When Sn substituting for Ga in L12 Fe3Ga (Pm-3m) (1 in 8) is calculated with PBEsol+DMFT, the maximum dynamically screened moment of a d shell in the paramagnetic state is 1.818 μ_B and the largest equal-time local magnetic moment of any d shell is 2.344 μ_B.
When neutral v_W (16-fold site) in rhombohedral W4V9 (R-3m) (52-atom host supercell, V-rich regime) is calculated with PBEsol, the formation energy is 5.65 eV.
When Ga_Hg (site 2 of 2) in trigonal HgCdMgS3 (P3m1) (sublattice concentration 1/6) is calculated with revPBE0 (remark: doubtful: the k-mesh, or the interpolation on it, may be too coarse), the calculated maximum gap around the Fermi energy is 0.756 eV, the net spin magnetisation per cell is 0.000 μ_B and the max. atomic spin moment m_s is 0.000 μ_B.
We ran MACE-MPA-0 (machine-learned potential) on monoclinic Mo4W3 (C2/m) (remark: without LO-TO splitting) and found that its highest-frequency Γ mode without LO–TO splitting is 237 cm^-1.
When tetragonal Ta8Ti (I4/mmm) is calculated with EAM (force field), the polycrystalline shear modulus in the Voigt-Reuss-Hill approximation is 64.43 GPa, the E_Hill is 172.6 GPa, the elastic stiffness constant C11 is 237.0 GPa, the elastic stiffness constant C12 is 150.0 GPa, the elastic stiffness constant C13 is 149.7 GPa and the elastic stiffness constant C33 is 240.4 GPa.
We ran N12 on hexagonal CuBaSb (11-20) (P63/mmc) (slab thickness = 4.5 Å) and found that its electron affinity χ is 2.10 eV.
We ran HSE06 on Sc3Pt3CuGe2 (P-62m) and found that its calculated band gap is 0.00 eV.
We ran r2SCAN on monoclinic Y2MgCaO8 (Cm) and found that its atomic volume is 12.8 Å³ per atom.
We ran r2SCAN on trigonal Al2AsSb (11-20) (P3m1) (slab thickness = 6.3 Å) and found that its surface energy γ is 0.65 J m⁻².
We ran PBEsol on Sr4SnSiO8 (F222) and found that its E_form is -2.72 eV/atom.
We ran HSE06 on tetragonal CuPt2Ti (110) (P4/mmm) (slab thickness = 9.1 Å) (remark: doubtful: it includes the strain energy of another functional's geometry) and found that its surface energy γ is 1.51 J m⁻².
We ran PBEsol on P_O (site 1 of 3) in monoclinic TaGaBaO5 (C2/c) (sublattice concentration 1/20) and found that its net spin magnetisation per cell is 1 μ_B and its max. atomic spin moment m_s is 0.477 μ_B.
When trigonal ZnCd2S2Te (11-20) (P3m1) (slab thickness = 8.3 Å) is calculated with PET-OMAD-S+D3(BJ) (machine-learned potential), the surface energy γ is 0.43 J m⁻².
We ran optB88-vdW on neutral V_As in trigonal Pd2LaCaAs2 (P-3m1) (24-atom supercell) (remark: doubtful) and found that its N(E) within ~0.4 eV of E_F is 0.350 states/eV per atom.
When tetragonal Ni2Mn3 (101) (P4/mmm) (slab thickness = 10.8 Å) is calculated with r2SCAN+rVV10, the N(E) within ~0.2 eV of E_F is 0.470 states/eV per atom, the spin polarization ratio near the Fermi energy is -31.04 % and the max. atomic spin moment m_s is 4.234 μ_B.
We ran r2SCAN+rVV10 on neutral Fe_Mn in tetragonal Al2Rh2FeMnTi2 (P-4m2) (vs. pure elements, 32 atoms/cell) (remark: doubtful) and found that its formation energy is -0.90 eV.